DFT results

LAK gives PtAu15 (space group P-6m2) a cell volume per atom of 19.1 Å^3/atom.
DFT-PBEsol gives Ta2Co3Al3 (space group P4mm) a cell volume per atom of 13.5 Å^3/atom.